SG4 gives ordered CdGe0.5Si0.5As2 (I-4, no. 82) (under 6 GPa) (remark: without LO-TO splitting) a highest phonon wavenumber at q = 0 (without LO–TO splitting) of 419 1/cm. r2SCAN meta-GGA predicts that NiFe5 (P4/mmm, no. 123) (under uniaxial strain of +3% in the [001] direction, other dimensions fixed) (remark: not the ground state; without LO-TO splitting) has a highest phonon wavenumber at q = 0 (without LO–TO splitting) of 263 1/cm. DFT-LDA gives PdY3Ba (Pm-3m, no. 221) (remark: without LO-TO splitting) a highest phonon wavenumber at q = 0 (without LO–TO splitting) of 206 1/cm. r2SCAN meta-GGA gives Mo4RuNb (Cmm2, no. 35) (remark: without LO-TO splitting) a highest phonon wavenumber at q = 0 (without LO–TO splitting) of 256 1/cm. PET-MAD-S 1.6 (machine-learned potential) gives NbTiSb (I4/mmm, no. 139) (remark: without LO-TO splitting) a highest phonon wavenumber at q = 0 (without LO–TO splitting) of 236 1/cm. r2SCAN meta-GGA gives AuLa3S6 (P-1, no. 2) (remark: without LO-TO splitting) a highest phonon wavenumber at q = 0 (without LO–TO splitting) of 340 1/cm. DFT (PBEsol) predicts that ZnPtBa (P6_3/mmc, no. 194) (remark: without LO-TO splitting) has a highest phonon wavenumber at q = 0 (without LO–TO splitting) of 179 1/cm. DFT (PBEsol) gives TaTlSr2O6 (C2/m, no. 12) (remark: without LO-TO splitting) a highest phonon wavenumber at q = 0 (without LO–TO splitting) of 769 1/cm. DFT (PBEsol) gives TiPt2Cu (I4/mmm) (remark: without LO-TO splitting) a highest phonon wavenumber at q = 0 (without LO–TO splitting) of 242 1/cm. DFT (PBEsol) gives AlInScZr (I4/mmm, no. 139) (remark: without LO-TO splitting) a highest phonon wavenumber at q = 0 (without LO–TO splitting) of 300 1/cm. SevenNet-0 (machine-learned potential) predicts that InScSe2 (Amm2, no. 38) (constrained to the PrInSe2 lattice) (remark: without LO-TO splitting) has a highest phonon wavenumber at q = 0 (without LO–TO splitting) of 172 1/cm. HSE06 hybrid DFT gives LaPdSi (I41md) (remark: without LO-TO splitting) a highest phonon wavenumber at q = 0 (without LO–TO splitting) of 307 1/cm.